## CdSb (P63mc)
PBEsol results
remark: doubtful: it includes the strain energy of another functional's geometry
E − E(Pbca): 212.1 meV atom⁻¹

## AgF2 (Fm-3m)
PBEsol results
remark: doubtful: it includes the strain energy of another functional's geometry
E − E(Pbca): 146.4 meV atom⁻¹

## rutile TiO2 (P42/mnm)
PBE results
remark: doubtful: it includes the strain energy of another functional's geometry
E − E(Pbca): 16.37 meV atom⁻¹